First-principles data

| formula | space group | functional | result |
|---|---|---|---|
| rhombohedral BaIrPd2Ga4 | R-3m, no. 166 | DFT (r2SCAN) | average Bader volume per Ba atom 29.1 Å^3; average Bader volume per Ir atom 19.1 Å^3; average Bader volume per Pd atom 20.7 Å^3; average Bader volume per Ga atom 16.4 Å^3 |
| SrAgPaS4 | Imma | r²SCAN+rVV10 | average Bader volume per Ag atom 19.5 Å^3; average Bader volume per Sr atom 18.1 Å^3; average Bader volume per Pa atom 19.2 Å^3; average Bader volume per S atom 28.4 Å^3 |
| CaAu8Sn3 | R3m | DFT (r2SCAN) | average Bader volume per Ca atom 13.6 Å^3; average Bader volume per Au atom 20.8 Å^3; average Bader volume per Sn atom 23.1 Å^3 |
| Ta2O5 | Pmma | DFT (r2SCAN) | average Bader volume per Ta atom 9.1 Å^3; average Bader volume per O atom 13.8 Å^3 |
| rhombohedral Rb2Pb(OH)6 | R-3, no. 148 | DFT (r2SCAN) | average Bader volume per Rb atom 24.6 Å^3; average Bader volume per Pb atom 14.0 Å^3; average Bader volume per O atom 16.8 Å^3; average Bader volume per H atom 2.1 Å^3 |
| triclinic C5H6N4 | P-1, no. 2 | r²SCAN+rVV10 | average Bader volume per C atom 8.2 Å^3; average Bader volume per H atom 4.5 Å^3; average Bader volume per N atom 15.7 Å^3 |
| hexagonal Am2Ge | P-62m, no. 189 | DFT (r2SCAN) | average Bader volume per Am atom 25.7 Å^3; average Bader volume per Ge atom 30.3 Å^3 |
| rhombohedral NaBaY(BO3)2 | R-3, no. 148 | DFT (r2SCAN) | average Bader volume per Na atom 9.7 Å^3; average Bader volume per Ba atom 24.0 Å^3; average Bader volume per Y atom 12.3 Å^3; average Bader volume per B atom 1.6 Å^3; average Bader volume per O atom 16.5 Å^3 |
| Ti10Si3Sb3 | P-62m | DFT (r2SCAN) | average Bader volume per Ti atom 12.3 Å^3; average Bader volume per Si atom 23.4 Å^3; average Bader volume per Sb atom 26.6 Å^3 |
| rhombohedral BaMgAu4In2 | R-3m, no. 166 | DFT (r2SCAN) | average Bader volume per Ba atom 27.6 Å^3; average Bader volume per Mg atom 5.7 Å^3; average Bader volume per Au atom 27.9 Å^3; average Bader volume per In atom 20.6 Å^3 |
| monoclinic RbK2InBr4 | P2/m, no. 10 | r²SCAN+rVV10 | average Bader volume per Rb atom 28.7 Å^3; average Bader volume per K atom 22.0 Å^3; average Bader volume per In atom 33.3 Å^3; average Bader volume per Br atom 46.1 Å^3 |
| CsMnAs | P4/nmm | r²SCAN+rVV10 | average Bader volume per Cs atom 36.7 Å^3; average Bader volume per Mn atom 14.8 Å^3; average Bader volume per As atom 33.1 Å^3 |